Calculations on gaseous Sn(O)Me2 (name: dimethyloxotin) with binary-encounter-Bethe (BEB) theory on G0W0 levels//ωB97X-D3(BJ) (remark: not checked against measurements) yield a σ_ion (total, electron impact, 10 eV) of 0.218 Å², a σ_ion (total, electron impact, 12 eV) of 0.921 Å², a σ_ion (total, electron impact, 15 eV) of 2.17 Å², a σ_ion (total, electron impact, 20 eV) of 5.09 Å², a σ_ion (total, electron impact, 30 eV) of 8.98 Å² and a σ_ion (total, electron impact, 50 eV) of 12.0 Å².